DFT-r2SCAN run on GaGe₂Nb₂Si (Pmma) finished: mean atomic volume = 16.1 Å³ per atom
r2SCAN+rVV10 run on W3TeF16 (P-1), no spin finished: mean atomic volume = 15.4 Å³ per atom
DFT-r2SCAN run on Ir₄O₁₈PbSr₅ (P1) finished: mean atomic volume = 14.7 Å³ per atom
DFT-r2SCAN run on N₃Ti₄ (I4₁32) finished: mean atomic volume = 10.8 Å³ per atom
r2SCAN+rVV10 run on GeO₆Pa₂ (P2₁/m) finished: mean atomic volume = 14.7 Å³ per atom
r2SCAN+rVV10 run on MgSnTe₂ (P3̄m1) finished: mean atomic volume = 29.4 Å³ per atom
DFT-r2SCAN run on Ca2Sc2O5 (Cmcm) finished: mean atomic volume = 12.4 Å³ per atom
r2SCAN+rVV10 run on Ag₂F₁₈Hg₂Ti (P3̄) finished: mean atomic volume = 13.7 Å³ per atom
r2SCAN+rVV10 run on WMoS4 (Pnma) finished: mean atomic volume = 18.1 Å³ per atom
r2SCAN+rVV10 run on Cu₂SrTe₂ (Pnma) finished: mean atomic volume = 24.1 Å³ per atom
r2SCAN+rVV10 run on KSbO3-type potassium bismuthate finished: mean atomic volume = 16.6 Å³ per atom
DFT-r2SCAN run on Co₄Li₂NaSc₅ (P4/mmm) finished: mean atomic volume = 18.9 Å³ per atom